First-principles data

[TASK on r²SCAN geometries] lead-doped P6₃mc ZnO with 1.39% substitution on the zinc sublattice (5.9×10²⁰ dopant atoms/cm³), neutral dopants on a regular lattice, r2SCAN cell of the dopant-free crystal, SOC off (remark: not checked against measurements): calculated mean energy of the impurity band in the gap (above the valence band edge) = 0.58 eV, calculated bottom of the impurity band in the gap (above the valence band edge) = 0.48 eV, calculated top of the impurity band in the gap (above the valence band edge) = 0.60 eV, filling of the impurity band in the gap = 100 %, share on Pb of the impurity band in the gap = 23 %, share on Pb's neighbors of the impurity band in the gap = 57 %
[r²SCAN on r²SCAN+rVV10 geometries] Ru-doped 2H-MoTe₂ (P63/mmc) with 4.17% of Mo sites substituted (5.4×10²⁰ cm⁻³), bulk layered host, neutral dopants in periodic supercell geometry, lattice held at undoped r2SCAN+rVV10 values, site sym. mm2, w/o SOC (remark: not checked against measurements; another form is close in energy, and other methods may prefer it): calculated mean energy of the impurity band in the gap (above the valence band edge) = 0.36 eV, calculated bottom of the impurity band in the gap (above the valence band edge) = 0.28 eV, calculated top of the impurity band in the gap (above the valence band edge) = 0.41 eV, filling of the impurity band in the gap = 100 %, share on Ru of the impurity band in the gap = 12 %, share on Ru's neighbors of the impurity band in the gap = 9 %
[HSE06 on r²SCAN+rVV10 geometries] Ti-doped 2H-MoS₂ (P63/mmc) with 4.17% of Mo sites substituted (7.7×10²⁰ cm⁻³), layered crystal in bulk form, neutral dopant superlattice, r2SCAN+rVV10 cell parameters of the undoped host, SOC excluded (remark: not checked against measurements; the valence band edge is ill-defined): calculated mean energy of the impurity band in the gap (above the valence band edge) = 0.08 eV, calculated bottom of the impurity band in the gap (above the valence band edge) = 0.01 eV, calculated top of the impurity band in the gap (above the valence band edge) = 0.28 eV, filling of the impurity band in the gap = 0.0 %, share on Ti of the impurity band in the gap = 12 %, share on Ti's neighbors of the impurity band in the gap = 12 %
[DFT (r2SCAN)] fluorine-doped P6₃mc GaN with 1.39% substitution on the nitrogen sublattice (6.1×10²⁰ dopant atoms/cm³), q = 0 dopants in a periodic supercell, undoped-host r2SCAN lattice parameters, site symmetry C_s, scalar-relativistic (remark: not checked against measurements; another form is close in energy, and other methods may prefer it): calculated mean energy of the impurity band in the gap (above the valence band edge) = 1.30 eV, calculated bottom of the impurity band in the gap (above the valence band edge) = 1.14 eV, calculated top of the impurity band in the gap (above the valence band edge) = 1.34 eV, filling of the impurity band in the gap = 100 %, share on F of the impurity band in the gap = 8 %, share on F's neighbors of the impurity band in the gap = 41 %
[DFT (r2SCAN)] Bi-doped 4H-SiC (P6₃mc, 1.56% of C sites substituted, 7.6×10²⁰ cm⁻³), periodic supercell, dopant charge state q = 0, h site next to 4 Si, undoped r2SCAN cell parameters, site point group 3m, SOC not included (remark: not checked against measurements; another form is close in energy, and other methods may prefer it; the valence band edge is ill-defined): calculated mean energy of the impurity band in the gap (above the valence band edge) = 0.29 eV, calculated bottom of the impurity band in the gap (above the valence band edge) = 0.01 eV, calculated top of the impurity band in the gap (above the valence band edge) = 0.53 eV, filling of the impurity band in the gap = 100 %, share on Bi of the impurity band in the gap = 26 %, share on Bi's neighbors of the impurity band in the gap = 13 %